Relaxed structures from a DFT study of one H2 molecule in silicon-rich hydrogenated amorphous silicon nitride (SiN:H) with 13% H (modelled as Si52N56H16)

They can include metastable forms, forms that only their symmetry keeps from distorting, and reference structures, such as a clean host or a free molecule. Many lattices were held, and may come from another functional. Learned potentials proposed many of the starting structures, and made any amorphous part.

A cell of the film with one added H2 (18 H, 56 N and 52 Si atoms), relaxed in r2SCAN+rVV10:
126
Lattice="11.427 0.189 -0.0512 0.1882 11.3242 -0.0172 -0.0513 -0.0174 10.9623" pbc="T T T"
Si 4.636 7.602 0.076
N 8.722 6.059 0.181
Si 8.213 1.484 0.272
Si 3.293 2.588 0.268
N 8.808 8.896 0.316
Si 0.956 10.75 0.286
H 0.281 3.403 0.437
N 0.66 5.679 0.394
Si 5.481 0.422 0.786
Si 8.688 4.451 0.795
Si 2.348 5.757 0.802
N 6.591 1.739 1.047
N 11.346 9.656 0.974
N 3.778 1.022 1.14
N 3.164 4.141 1.193
Si 8.724 7.41 1.246
Si 8.377 10.234 1.362
N 6.612 10.303 1.411
Si 6.322 5.934 1.486
H 3.591 9.924 1.486
N 8.879 0.492 1.551
N 7.156 4.442 1.6
Si 2.767 11.116 1.648
N 4.701 8.246 1.705
Si 11.15 5.736 1.854
N 9.947 4.482 1.955
N 7.207 7.361 1.997
N 10.273 7.262 2.091
Si 6.241 8.81 2.239
Si 6.742 2.931 2.326
N 2.384 6.715 2.32
N 4.957 5.769 2.506
Si 10.7 8.902 2.468
Si 4.069 4.338 2.693
Si 3.985 7.151 2.812
N 9.078 9.527 2.801
N 8.284 2.602 3.234
Si 8.987 0.981 3.296
N 5.268 3.171 3.252
N 2.137 11.068 3.306
Si 1.464 5.719 3.428
Si 9.295 4.051 3.505
H 4.012 1.199 3.623
N 10.692 0.967 3.774
N 2.835 4.713 3.9
N 0.19 9.034 3.932
N 6.537 9.163 3.919
H 8.453 5.107 4.079
Si 0.617 10.729 4.091
Si 2.744 0.911 4.282
Si 8.195 9.643 4.264
N 1.672 2.248 4.401
N 4.196 7.668 4.423
N 10.676 3.889 4.507
H 6.937 6.496 4.502
N 8.297 11.373 4.578
Si 11.401 2.32 4.657
N 0.539 6.268 4.839
Si 5.452 2.901 4.995
H 4.157 6.831 5.018
Si 2.509 3.615 5.12
Si 5.317 8.847 5.062
H 5.994 1.541 5.156
H 6.919 6.261 5.207
Si 0.55 7.939 5.318
H 0.907 10.856 5.531
H 6.406 3.884 5.565
Si 11.361 5.034 5.746
N 3.939 3.006 5.834
N 3.088 0.443 5.899
Si 3.913 10.244 6.188
Si 8.036 0.318 6.333
N 1.435 4.167 6.308
Si 9.117 8.739 6.283
N 11.22 2.121 6.367
H 4.983 5.984 6.386
N 10.798 8.354 6.511
N 5.933 8.346 6.633
Si 2.393 8.656 6.653
H 8.374 7.568 6.791
Si 3.217 1.82 6.904
N 8.857 10.21 7.143
Si 9.725 1.826 7.179
N 6.554 0.13 7.335
Si 1.122 2.721 7.277
Si 4.982 7.052 7.427
N 3.302 7.486 7.703
Si 6.144 9.766 7.661
N 1.422 9.633 7.836
N 4.51 10.232 7.817
H 11.206 0.278 7.924
N 9.147 3.28 7.922
Si 11.512 8.762 8.034
Si 10.517 4.393 8.062
N 10.344 0.68 8.312
N 3.909 1.585 8.413
Si 9.431 10.775 8.7
N 0.471 3.241 8.803
H 3.639 4.78 8.809
N 4.593 4.425 8.883
N 0.849 7.224 8.918
H 6.784 9.275 8.898
Si 6.602 0.733 8.968
N 6.452 2.443 9.016
N 7.339 5.054 8.966
N 10.125 5.725 9.039
H 8.136 7.549 9.025
Si 7.862 3.425 9.087
Si 4.076 11.292 9.073
Si 5.736 5.677 9.223
N 10.401 9.459 9.165
Si 2.493 7.652 9.254
Si 4.743 2.788 9.37
Si 8.523 6.202 9.447
Si 2.184 9.929 9.476
N 8.113 0.361 9.786
H 10.897 1.012 9.842
N 5.341 0.12 10.03
Si 11.235 6.674 10.017
H 4.806 8.679 10.081
Si 0.849 2.493 10.429
N 3.095 6.775 10.62
N 0.101 0.944 10.718
N 8.627 3.072 10.679
Si 10.382 8.745 10.708
N 5.752 6.338 10.83

A cell of the film with one added H2 (18 H, 56 N and 52 Si atoms), relaxed in r2SCAN+rVV10:
126
Lattice="11.427 0.189 -0.0512 0.1882 11.3242 -0.0172 -0.0513 -0.0174 10.9623" pbc="T T T"
Si 4.638 7.597 0.082
N 8.725 6.055 0.178
Si 8.21 1.48 0.273
Si 3.284 2.593 0.26
H 0.205 3.455 0.306
N 8.809 8.895 0.315
Si 0.96 10.749 0.279
N 0.66 5.683 0.401
Si 5.476 0.42 0.789
Si 8.686 4.448 0.795
Si 2.348 5.758 0.805
N 6.589 1.734 1.049
N 11.348 9.656 0.969
N 3.77 1.027 1.137
N 3.165 4.141 1.189
Si 8.725 7.407 1.242
Si 8.376 10.233 1.363
N 6.61 10.3 1.42
Si 6.323 5.928 1.492
H 3.598 9.931 1.491
N 8.879 0.492 1.553
N 7.154 4.436 1.601
Si 2.764 11.119 1.649
N 4.702 8.239 1.713
H 0.557 2.117 1.873
Si 11.147 5.737 1.857
N 9.936 4.489 1.964
N 7.21 7.356 1.992
N 10.273 7.263 2.09
H 1.12 2.466 2.22
Si 6.245 8.8 2.243
Si 6.739 2.926 2.327
N 2.388 6.708 2.327
N 4.961 5.761 2.519
Si 10.703 8.902 2.466
Si 4.069 4.33 2.691
Si 3.99 7.143 2.82
N 9.083 9.529 2.801
N 8.281 2.601 3.241
Si 8.982 0.976 3.302
N 5.265 3.162 3.252
N 2.134 11.071 3.307
Si 1.464 5.711 3.428
Si 9.284 4.055 3.513
H 4.009 1.201 3.624
N 10.685 0.955 3.787
N 2.828 4.691 3.893
N 0.195 9.03 3.931
N 6.549 9.139 3.924
H 8.431 5.115 4.099
Si 0.617 10.725 4.096
Si 2.75 0.898 4.295
Si 8.202 9.636 4.264
N 4.203 7.654 4.432
N 1.677 2.227 4.463
N 10.674 3.884 4.504
N 8.288 11.367 4.58
Si 11.393 2.311 4.668
N 0.539 6.265 4.837
Si 5.462 2.948 5.004
H 4.165 6.817 5.026
Si 2.514 3.61 5.131
Si 5.329 8.83 5.068
H 6.062 1.618 5.204
Si 0.555 7.935 5.315
H 6.371 3.994 5.535
H 0.915 10.849 5.534
Si 11.361 5.032 5.744
N 3.947 3.007 5.842
N 3.113 0.428 5.905
Si 3.928 10.228 6.194
Si 8.03 0.31 6.335
N 1.434 4.171 6.308
Si 9.124 8.731 6.278
N 11.209 2.113 6.368
H 5.003 5.975 6.378
N 10.804 8.352 6.51
N 5.949 8.328 6.635
Si 2.401 8.647 6.652
H 8.384 7.549 6.766
Si 3.224 1.811 6.902
N 8.85 10.198 7.144
Si 9.717 1.819 7.182
N 6.553 0.12 7.34
Si 1.124 2.71 7.256
Si 4.99 7.037 7.426
N 3.309 7.473 7.701
Si 6.157 9.751 7.665
N 1.429 9.625 7.834
N 4.521 10.211 7.824
H 11.202 0.273 7.923
N 9.144 3.275 7.922
Si 11.517 8.757 8.034
Si 10.516 4.389 8.05
N 10.339 0.671 8.31
N 3.912 1.574 8.413
Si 9.428 10.765 8.7
N 0.472 3.236 8.77
H 3.641 4.774 8.798
N 4.594 4.418 8.88
N 0.852 7.219 8.918
H 6.796 9.264 8.904
Si 6.601 0.727 8.971
N 6.451 2.436 9.019
N 7.34 5.048 8.97
N 10.129 5.717 9.037
H 8.142 7.541 9.018
Si 7.861 3.419 9.09
Si 4.081 11.28 9.072
Si 5.737 5.669 9.227
N 10.403 9.453 9.163
Si 2.498 7.645 9.252
Si 4.741 2.781 9.368
Si 8.527 6.195 9.444
Si 2.189 9.922 9.473
N 8.112 0.355 9.788
H 10.896 1.011 9.838
N 5.341 0.112 10.034
Si 11.236 6.669 10.016
H 4.811 8.676 10.09
Si 0.838 2.508 10.389
N 3.095 6.774 10.623
N 0.11 0.947 10.706
N 8.625 3.067 10.682
Si 10.383 8.741 10.707
N 5.748 6.328 10.836

A cell of the film with one added H2 (18 H, 56 N and 52 Si atoms), relaxed in r2SCAN+rVV10:
126
Lattice="11.427 0.189 -0.0512 0.1882 11.3242 -0.0172 -0.0513 -0.0174 10.9623" pbc="T T T"
Si 4.639 7.596 0.077
N 8.729 6.051 0.181
Si 8.216 1.476 0.27
Si 3.299 2.583 0.265
N 8.814 8.891 0.319
Si 0.966 10.746 0.287
H 0.284 3.403 0.436
N 0.659 5.675 0.397
Si 5.484 0.409 0.781
Si 8.686 4.444 0.795
Si 2.349 5.753 0.801
N 6.592 1.726 1.038
N 11.353 9.656 0.975
N 3.782 1.015 1.135
N 3.167 4.136 1.189
Si 8.729 7.403 1.241
Si 8.378 10.225 1.366
N 6.614 10.292 1.414
N 8.883 0.48 1.545
Si 6.325 5.925 1.487
H 3.604 9.92 1.503
N 7.148 4.427 1.586
N 4.707 8.236 1.708
Si 2.773 11.11 1.651
Si 11.15 5.73 1.858
N 9.93 4.489 1.972
N 7.215 7.35 1.994
N 10.28 7.262 2.087
Si 6.25 8.795 2.242
Si 6.736 2.916 2.316
N 2.389 6.71 2.318
N 4.964 5.761 2.514
Si 10.705 8.904 2.468
Si 4.07 4.331 2.689
Si 3.991 7.142 2.813
N 9.082 9.525 2.81
N 8.275 2.576 3.218
N 5.265 3.159 3.245
Si 8.985 0.967 3.29
N 2.133 11.07 3.306
Si 1.47 5.718 3.428
Si 9.262 4.026 3.508
H 4.004 1.207 3.619
N 10.688 0.967 3.776
N 2.838 4.709 3.896
N 0.192 9.033 3.935
N 6.55 9.143 3.923
H 8.32 4.997 4.073
Si 0.615 10.731 4.094
Si 2.738 0.915 4.28
H 9.335 6.965 4.34
Si 8.199 9.65 4.276
N 1.663 2.251 4.4
N 4.199 7.66 4.423
N 10.647 3.894 4.516
N 8.29 11.381 4.577
Si 11.39 2.326 4.658
N 0.552 6.268 4.84
H 8.853 6.761 4.875
Si 5.455 2.936 4.995
H 4.155 6.826 5.021
Si 2.507 3.615 5.118
Si 5.321 8.839 5.059
H 6.04 1.599 5.192
Si 0.554 7.939 5.322
H 6.369 3.971 5.538
H 0.905 10.857 5.533
Si 11.358 5.038 5.748
N 3.937 3.006 5.83
N 3.089 0.442 5.895
Si 3.915 10.242 6.179
Si 8.041 0.33 6.334
N 1.432 4.167 6.304
Si 9.123 8.773 6.292
N 11.221 2.124 6.367
H 4.999 5.978 6.372
N 10.799 8.356 6.514
N 5.937 8.335 6.625
Si 2.399 8.653 6.652
H 8.363 7.627 6.827
Si 3.22 1.818 6.901
N 8.888 10.243 7.149
Si 9.729 1.834 7.184
N 6.557 0.121 7.33
Si 1.126 2.722 7.276
Si 4.988 7.041 7.42
N 3.308 7.479 7.698
Si 6.145 9.758 7.654
N 1.43 9.631 7.835
N 4.513 10.224 7.809
H 11.219 0.302 7.939
N 9.151 3.288 7.923
Si 11.517 8.765 8.035
Si 10.522 4.396 8.066
N 10.358 0.702 8.328
N 3.915 1.579 8.409
Si 9.449 10.79 8.706
N 0.477 3.243 8.803
H 3.642 4.773 8.808
N 4.597 4.418 8.88
N 0.852 7.224 8.918
H 6.791 9.266 8.887
Si 6.607 0.726 8.963
N 6.457 2.436 9.012
N 7.342 5.049 8.97
N 10.129 5.73 9.038
H 8.133 7.545 9.031
Si 7.866 3.421 9.089
Si 4.081 11.285 9.067
Si 5.739 5.671 9.223
N 10.41 9.468 9.169
Si 2.498 7.647 9.25
Si 4.748 2.781 9.367
Si 8.525 6.199 9.448
Si 2.191 9.924 9.475
N 8.117 0.359 9.784
H 10.901 1.019 9.857
N 5.346 0.108 10.025
Si 11.238 6.675 10.018
H 4.81 8.675 10.084
Si 0.857 2.493 10.43
N 3.096 6.771 10.618
N 0.113 0.944 10.729
N 8.634 3.064 10.68
Si 10.388 8.746 10.709
N 5.753 6.331 10.831

A cell of the film with one added H2 (18 H, 56 N and 52 Si atoms), relaxed in r2SCAN+rVV10:
126
Lattice="11.427 0.189 -0.0512 0.1882 11.3242 -0.0172 -0.0513 -0.0174 10.9623" pbc="T T T"
Si 4.603 7.636 0.067
Si 8.166 1.503 0.245
Si 3.244 2.604 0.238
N 8.688 6.079 0.155
N 8.76 8.916 0.293
Si 0.903 10.77 0.262
H 0.225 3.431 0.387
N 0.621 5.707 0.372
Si 5.435 0.438 0.762
Si 8.643 4.471 0.768
Si 2.307 5.792 0.784
N 11.303 9.672 0.949
N 6.543 1.758 1.019
N 3.73 1.038 1.113
N 3.117 4.164 1.159
Si 8.682 7.428 1.221
Si 8.331 10.254 1.34
H 3.534 9.935 1.433
N 6.566 10.321 1.396
N 8.829 0.513 1.526
Si 6.28 5.955 1.471
N 7.108 4.46 1.57
Si 2.718 11.132 1.615
N 4.663 8.268 1.701
Si 11.104 5.757 1.83
N 9.893 4.508 1.937
N 7.171 7.377 1.98
N 10.23 7.282 2.067
Si 6.206 8.824 2.228
Si 6.69 2.949 2.297
N 2.342 6.738 2.307
Si 10.659 8.919 2.444
N 4.913 5.785 2.488
Si 4.019 4.355 2.661
Si 3.945 7.168 2.8
N 9.039 9.549 2.777
N 8.23 2.622 3.21
N 5.215 3.186 3.22
Si 8.937 0.999 3.268
N 2.097 11.075 3.276
Si 1.417 5.739 3.407
Si 9.229 4.078 3.483
H 3.967 1.219 3.591
N 10.645 0.979 3.733
N 2.783 4.724 3.869
N 0.149 9.047 3.91
N 6.508 9.166 3.907
H 8.374 5.138 4.064
Si 0.573 10.744 4.061
Si 2.701 0.923 4.25
Si 8.163 9.659 4.242
N 1.62 2.255 4.363
N 4.164 7.674 4.413
N 10.612 3.903 4.48
Si 11.346 2.333 4.616
N 8.249 11.391 4.552
N 0.492 6.283 4.822
Si 5.405 2.969 4.972
H 4.128 6.837 5.007
Si 5.284 8.856 5.046
Si 2.453 3.622 5.083
H 6.004 1.639 5.174
Si 0.509 7.957 5.3
H 6.31 4.015 5.511
H 0.864 10.879 5.499
Si 11.303 5.042 5.717
N 3.885 3.029 5.804
N 3.056 0.46 5.866
Si 3.877 10.26 6.159
Si 7.985 0.332 6.306
N 11.16 2.115 6.321
N 1.367 4.156 6.266
Si 9.081 8.755 6.257
H 4.946 6 6.37
N 10.762 8.384 6.496
N 5.9 8.355 6.613
Si 2.355 8.68 6.634
H 8.341 7.57 6.738
Si 3.176 1.836 6.874
Si 9.669 1.837 7.145
N 8.803 10.222 7.12
Si 1.06 2.702 7.235
N 6.508 0.145 7.311
Si 4.946 7.067 7.414
Si 6.104 9.779 7.639
N 3.264 7.514 7.69
N 1.385 9.674 7.809
N 4.469 10.248 7.791
H 11.152 0.299 7.901
N 9.092 3.295 7.884
Si 10.467 4.394 8.033
Si 11.472 8.81 8.018
N 10.288 0.7 8.284
H 2.169 5.311 8.26
N 3.876 1.612 8.381
Si 9.377 10.796 8.676
N 0.388 3.197 8.761
Si 6.56 0.748 8.943
N 4.601 4.443 8.899
H 3.648 4.803 8.913
H 1.961 4.909 8.854
N 7.32 5.079 8.944
N 0.804 7.298 8.923
H 6.74 9.293 8.88
N 6.42 2.455 8.992
N 10.107 5.734 9.014
H 8.128 7.569 8.991
Si 4.037 11.318 9.041
Si 7.823 3.443 9.061
N 10.354 9.494 9.146
Si 5.724 5.704 9.214
Si 2.458 7.701 9.247
Si 4.718 2.803 9.353
Si 8.507 6.222 9.42
Si 2.143 9.973 9.449
N 8.065 0.374 9.766
H 10.831 1.025 9.823
N 5.297 0.14 10.005
Si 11.195 6.704 9.995
H 4.77 8.72 10.079
Si 0.785 2.497 10.395
N 3.056 6.823 10.615
N 0.031 0.958 10.704
N 8.587 3.09 10.654
Si 10.332 8.768 10.683
N 5.719 6.374 10.816

A cell of the film with one added H2 (18 H, 56 N and 52 Si atoms), relaxed in r2SCAN+rVV10:
126
Lattice="11.427 0.189 -0.0512 0.1882 11.3242 -0.0172 -0.0513 -0.0174 10.9623" pbc="T T T"
Si 4.682 7.619 0.092
N 8.776 6.074 0.199
Si 8.26 1.496 0.286
Si 3.342 2.603 0.279
N 8.857 8.912 0.331
Si 1.009 10.763 0.299
N 0.705 5.697 0.407
H 0.333 3.421 0.452
Si 5.528 0.433 0.797
Si 8.736 4.464 0.807
Si 2.393 5.774 0.814
N 11.395 9.673 0.987
N 6.637 1.75 1.055
N 3.825 1.035 1.15
N 3.211 4.158 1.202
Si 8.773 7.426 1.261
Si 8.423 10.249 1.379
N 6.658 10.316 1.429
Si 6.369 5.948 1.501
H 3.647 9.941 1.52
N 8.924 0.507 1.566
N 7.198 4.454 1.601
N 4.749 8.258 1.723
Si 2.816 11.13 1.664
Si 11.196 5.751 1.866
N 9.995 4.495 1.966
N 7.256 7.374 2.007
N 10.322 7.278 2.106
Si 6.782 2.945 2.33
N 2.432 6.729 2.333
Si 6.292 8.818 2.255
N 5.007 5.78 2.527
Si 10.748 8.918 2.481
Si 4.113 4.352 2.703
Si 4.034 7.162 2.827
N 9.126 9.542 2.816
N 8.321 2.623 3.245
Si 9.027 1.003 3.309
N 5.306 3.179 3.252
N 2.172 11.091 3.317
Si 1.51 5.735 3.44
Si 9.324 4.079 3.511
H 4.04 1.227 3.631
N 10.73 0.991 3.79
N 2.88 4.728 3.911
N 0.235 9.054 3.947
N 6.593 9.164 3.936
H 8.46 5.15 4.033
Si 0.654 10.752 4.105
Si 2.776 0.934 4.295
Si 8.246 9.662 4.279
N 1.704 2.271 4.415
N 4.245 7.678 4.438
N 10.695 3.916 4.531
N 8.338 11.395 4.589
Si 11.432 2.348 4.672
N 0.584 6.286 4.851
Si 5.485 2.894 4.993
H 4.204 6.842 5.034
H 6.011 1.526 5.149
Si 2.55 3.633 5.132
Si 5.367 8.856 5.073
Si 0.599 7.957 5.329
H 0.944 10.879 5.545
H 6.447 3.865 5.561
N 3.978 3.017 5.841
Si 11.402 5.056 5.765
N 3.128 0.457 5.909
H 7.974 5.852 6.097
Si 3.96 10.259 6.193
Si 8.084 0.35 6.343
N 1.478 4.187 6.32
Si 9.177 8.786 6.304
N 11.262 2.146 6.381
H 5.043 5.992 6.385
H 7.948 5.204 6.464
N 10.849 8.37 6.525
N 5.984 8.35 6.639
Si 2.445 8.668 6.663
Si 3.258 1.833 6.916
H 8.413 7.665 6.865
N 8.935 10.263 7.149
Si 9.771 1.854 7.198
N 6.604 0.139 7.344
Si 1.167 2.742 7.291
Si 5.035 7.054 7.433
N 3.354 7.494 7.711
Si 6.191 9.775 7.666
N 1.475 9.647 7.846
N 4.559 10.242 7.823
H 11.258 0.317 7.945
N 9.191 3.306 7.941
Si 10.565 4.415 8.08
Si 0.136 8.591 8.099
N 10.399 0.718 8.338
N 3.957 1.596 8.422
Si 9.491 10.806 8.714
N 0.519 3.262 8.819
H 3.684 4.788 8.812
N 4.638 4.435 8.896
N 0.897 7.24 8.931
H 6.839 9.285 8.9
Si 6.651 0.742 8.979
N 6.5 2.452 9.029
N 7.381 5.058 9.01
H 8.167 7.557 9.04
Si 7.909 3.434 9.112
N 10.168 5.749 9.051
Si 4.126 11.301 9.081
Si 5.78 5.686 9.242
N 10.451 9.482 9.177
Si 2.543 7.665 9.263
Si 4.79 2.798 9.38
Si 8.565 6.215 9.467
Si 2.235 9.941 9.486
N 8.162 0.376 9.799
H 10.946 1.035 9.867
N 5.39 0.127 10.04
Si 11.28 6.694 10.03
H 4.853 8.698 10.099
Si 0.901 2.51 10.444
N 3.141 6.792 10.633
N 0.157 0.961 10.74
N 8.679 3.08 10.697
Si 10.429 8.765 10.72
N 5.794 6.353 10.847

A cell of the film with one added H2 (18 H, 56 N and 52 Si atoms), relaxed in r2SCAN+rVV10:
126
Lattice="11.099 -0.0398 -0.0153 -0.0393 11.3021 -0.1179 -0.0156 -0.1183 11.2209" pbc="T T T"
N 1.464 7.105 -0.064
Si 8.292 7.892 -0.063
Si 0.856 5.433 0.027
N 7.556 9.423 -0.006
Si 10.623 1.588 0.243
Si 1.639 2.608 0.301
N 9.95 8.067 0.425
N 10.339 5.093 0.53
Si 3.59 4.779 0.551
N 5.037 10.125 0.58
N 9.291 2.568 0.849
N 1.926 4.323 0.816
Si 0.822 10.462 0.834
N 4.088 6.41 0.923
H 4.374 1.197 0.961
Si 7.453 6.051 1.028
N 2.478 10.803 1.049
Si 3.547 9.438 1.098
H 5.298 3.325 1.331
Si 6.512 9.633 1.336
N 10.912 0.372 1.424
Si 2.979 1.127 1.4
N 4.328 3.595 1.457
Si 5.494 6.574 1.971
H 6.163 1.485 2.052
Si 10.441 8.268 2.053
Si 10.018 5.512 2.221
N 0.662 9.403 2.161
H 7.118 10.662 2.197
N 6.394 8.159 2.322
N 8.47 6.278 2.436
N 0.054 6.808 2.518
N 3.277 8.591 2.642
Si 9.302 2.557 2.704
N 2.846 1.72 3.011
Si 3.651 3.21 3
N 9.2 8.84 3.122
Si 10.729 0.677 3.194
N 10.089 4.066 3.221
Si 7.867 7.741 3.341
Si 1.921 9.411 3.393
Si 6.172 1.717 3.51
N 5.001 6.084 3.56
N 7.811 2.448 3.743
Si 3.76 7.385 3.847
N 5.119 3.055 3.857
H 7.961 5.002 4.04
N 2.323 6.35 4.026
Si 0.763 6.991 4.062
N 5.614 0.14 4.222
N 2.69 10.709 4.218
H 6.443 10.906 4.24
Si 2.007 0.956 4.298
Si 9.609 10.142 4.267
Si 2.458 4.667 4.363
Si 5.179 4.603 4.616
N 1.075 8.587 4.657
H 8.304 10.635 4.814
Si 7.868 3.813 4.878
Si 10.538 4.405 4.905
N 10.639 6.138 4.924
Si 4.291 10.405 4.88
N 4.324 8.595 4.994
N 1.067 3.906 5.188
N 3.728 4.774 5.503
N 6.433 4.181 5.722
N 2.419 1.586 5.877
Si 7.462 7.931 5.868
N 9.233 3.853 5.967
Si -0.006 9.169 5.975
N 6.204 6.813 6.239
Si 10.324 6.923 6.377
Si 1.484 2.875 6.546
Si 5.072 8.104 6.485
N 6.472 9.211 6.529
H 10.94 1.368 6.635
N 4.424 10.92 6.574
H 4.798 2.224 6.822
N 8.811 7.58 6.871
H 6.97 0.488 7.012
Si 3.752 1.19 7.002
Si 6.341 5.294 6.984
Si 3.327 5.117 7.084
N 0.125 2.151 7.302
H 1.169 10.736 7.349
Si 6.044 10.673 7.291
N 10.549 5.52 7.442
N 0.291 10.218 7.457
N 2.497 3.726 7.625
N 2.258 6.451 7.59
Si 9.25 4.411 7.685
N 4.85 5.285 7.825
H 8.964 1.239 7.853
N 7.642 4.962 8.056
Si 3.338 7.776 8.101
H 2.536 9.001 8.303
Si 0.721 6.089 8.453
Si 9.191 7.949 8.529
Si 10.084 1.89 8.578
H 6.247 2.51 8.662
N 10.878 7.459 9
N 9.13 9.636 8.955
N 6.143 10.475 9.04
Si 10.715 10.412 9.101
H 2.19 11.037 9.145
N 9.57 3.423 9.214
Si 3.175 0.875 9.288
H 6.449 2.297 9.35
Si 2.432 3.829 9.31
Si 4.875 5.76 9.467
N 1.056 4.854 9.604
Si 7.26 5.648 9.6
N 8.14 7.141 9.564
N 4.01 7.279 9.619
N 10.561 0.773 9.817
Si 7.738 10.3 9.815
N 2.318 2.261 9.933
N 3.821 4.548 10.092
Si 5.108 11.144 10.343
H 8.135 0.358 10.353
N 0.518 9.729 10.462
Si 0.191 8.04 10.584
Si 9.228 3.847 10.942
H 5.996 0.93 11.016
N 7.734 4.701 11.008
Si 3.161 7.432 11.133

A cell of the film with one added H2 (18 H, 56 N and 52 Si atoms), relaxed in r2SCAN+rVV10:
126
Lattice="11.099 -0.0398 -0.0153 -0.0393 11.3021 -0.1179 -0.0156 -0.1183 11.2209" pbc="T T T"
N 1.472 7.108 -0.065
Si 3.184 7.551 -0.083
Si 8.307 7.874 -0.073
Si 0.863 5.436 0.028
N 7.556 9.4 -0.038
Si 10.632 1.588 0.256
Si 1.647 2.611 0.304
N 9.962 8.059 0.413
N 10.347 5.089 0.53
Si 3.596 4.776 0.56
N 5.045 10.133 0.564
N 1.932 4.325 0.818
Si 0.827 10.463 0.833
N 9.299 2.569 0.855
N 4.087 6.409 0.929
H 4.387 1.191 1.014
Si 7.456 6.038 1.022
N 2.483 10.806 1.05
Si 3.555 9.445 1.097
Si 6.516 9.605 1.297
N 10.917 0.369 1.432
Si 2.978 1.13 1.414
H 5.294 3.315 1.351
N 4.328 3.598 1.48
Si 5.497 6.567 1.969
Si 10.458 8.251 2.039
H 6.219 1.469 2.07
Si 10.027 5.501 2.221
N 0.671 9.393 2.15
H 7.145 10.631 2.156
N 6.396 8.152 2.308
N 8.472 6.255 2.429
N 0.068 6.794 2.511
N 3.289 8.604 2.647
Si 9.301 2.561 2.707
N 2.796 1.735 3.016
Si 3.638 3.203 3.018
N 9.212 8.805 3.096
Si 10.707 0.661 3.201
N 10.104 4.061 3.227
Si 7.875 7.723 3.329
Si 1.92 9.415 3.393
Si 6.179 1.721 3.525
N 5.01 6.085 3.561
H 6.205 10.77 3.61
N 7.809 2.489 3.74
N 5.105 3.037 3.879
Si 3.769 7.393 3.85
N 2.33 6.36 4.032
H 8.006 5.045 4.082
Si 0.765 6.992 4.059
N 5.578 0.124 4.153
Si 9.566 10.118 4.237
N 2.673 10.709 4.237
Si 1.988 0.955 4.315
Si 2.463 4.677 4.374
Si 5.18 4.602 4.617
N 1.063 8.591 4.65
H 8.209 10.511 4.716
Si 7.883 3.837 4.886
Si 10.548 4.406 4.911
N 10.642 6.137 4.92
Si 4.291 10.414 4.88
N 4.334 8.604 4.999
N 1.075 3.918 5.206
H 9.379 1.293 5.485
N 3.737 4.788 5.509
N 6.439 4.19 5.716
N 2.429 1.601 5.883
Si 7.468 7.935 5.863
H 9.294 0.748 5.988
N 9.247 3.852 5.979
Si -0.022 9.174 5.963
N 6.209 6.817 6.239
Si 10.33 6.923 6.373
Si 5.084 8.111 6.491
N 6.482 9.21 6.543
Si 1.496 2.886 6.562
N 4.445 10.955 6.554
H 0.034 1.28 6.813
H 4.808 2.248 6.86
N 8.814 7.573 6.867
H 6.998 0.5 6.994
Si 3.758 1.21 7.009
Si 6.346 5.298 6.984
Si 3.339 5.13 7.09
Si 6.062 10.691 7.27
N 0.184 2.136 7.361
N 10.558 5.523 7.443
H 1.234 10.63 7.391
N 0.294 10.224 7.452
N 2.518 3.739 7.632
N 2.268 6.463 7.591
Si 9.258 4.414 7.691
N 4.86 5.296 7.831
H 8.976 1.252 7.909
N 7.642 4.944 8.058
Si 3.351 7.781 8.108
H 2.555 9.009 8.316
Si 0.732 6.095 8.452
Si 9.202 7.947 8.521
Si 10.111 1.904 8.605
N 9.135 9.639 8.942
N 10.891 7.465 8.992
N 6.152 10.506 9.025
Si 10.719 10.416 9.102
H 2.19 11.043 9.149
N 9.587 3.436 9.222
Si 3.172 0.882 9.289
Si 2.445 3.836 9.315
Si 4.886 5.762 9.475
N 1.069 4.862 9.604
Si 7.269 5.639 9.6
N 8.163 7.124 9.555
N 4.021 7.28 9.627
N 10.569 0.771 9.836
Si 7.743 10.301 9.801
N 2.326 2.269 9.938
N 3.838 4.545 10.101
Si 5.115 11.167 10.33
H 8.148 0.344 10.375
N 0.524 9.732 10.459
Si 0.203 8.042 10.576
Si 9.237 3.846 10.946
H 5.989 0.969 10.997
N 7.738 4.69 11.006
